| Crystal | Space group | System | Method | Remark | Result |
|---|---|---|---|---|---|
| Sr2GeTe4 | P21/m | - | PET-OMat-S (machine-learned potential) | without LO-TO splitting | top zone-centre optical mode 225 1/cm |
| NbCl5 | No. 194 | - | MS0 | doubtful | average electron effective mass 5.05 m0 |
| B2 TaRu | Pm-3m | at 1.5 GPa | LDA (VWN) | - | density of states N(E) averaged over approximately EF ± 0.2 eV 1.564 states/eV per atom; mean Fermi speed 3.436 10⁵ m/s |
| SrCo2GeP | No. 8 | - | MACE-MPA-0 (machine-learned potential) | - | average volume per atom 17.3 Å^3/atom |
| W3CrB4 | No. 44 | uniaxial [100] strain of +0.75% | MS-B86bl | - | density of states N(E) averaged over approximately EF ± 0.2 eV 0.400 states/eV per atom |
| HfCo8 | No. 139 | FM state | DFT-PBEsol | - | density of states N(E) averaged over approximately EF ± 0.4 eV 1.107 states/eV per atom; spin polarization around the Fermi energy -57.39 %; maximum atom-resolved spin moment 1.394 μB |
| Mg4ZnSeTe4 | No. 8 | +2.25% (001) biaxial strain | DFT-PBEsol | - | calculated minimum direct band gap 1.830 eV |
| Mg2Pt9Au | No. 123 | - | DFT-r2SCAN | - | C33 285.2 GPa; C44 75.55 GPa; Hill-averaged Poisson ratio 0.358; longitudinal sound velocity vl (polycrystalline) 4.133 km/s; vt (polycrystal) 1.944 km/s; θD^el 262.0 K |
| Ti6CrAl5 | P2/m | - | MACE-MPA-0 (machine-learned potential) | - | bulk modulus K 126 GPa |
| InGa3AsSb3 | No. 38 | - | PET-OMat-S (machine-learned potential) | - | E_f -0.16 eV per atom |
| rutile VO2 | No. 136 | - | BEEF-vdW | - | density of states N(E) averaged over approximately EF ± 0.2 eV 0.538 states/eV per atom; spin polarization around the Fermi energy 99.54 %; maximum atom-resolved spin moment 1.074 μB; relative energy (fluorite-type polymorph taken as zero) -332.5 meV atom⁻¹ |
| CaCoRuGe2 | I-4m2 | - | MACE-MPA-0 (machine-learned potential) | - | min. optical phonon freq. at Γ (imag. as negative) 116.8 1/cm |
| Ti8Ru3Ag | No. 123 | - | WC | - | E_f -0.42 eV per atom |
| Pb3ZrTiRuO9 | No. 38 | -1.2% (100) biaxial strain | r2SCAN+rVV10 | - | density of states N(E) averaged over approximately EF ± 0.4 eV 0.122 states/eV per atom; spin polarization around the Fermi energy -92.50 %; maximum atom-resolved spin moment 1.206 μB; ΔE vs. the undeformed cell 3.430 meV atom⁻¹; direction-averaged in-plane stress σip (positive for tension) -3.646 GPa |
| PbLa2Nb2O9 | No. 139 | - | rMS-RPBEl | - | mh* (harmonic average over directions) 0.936 m0 |
| NaTlAs | C2/m | - | DFT-r2SCAN | - | E_f -0.28 eV per atom |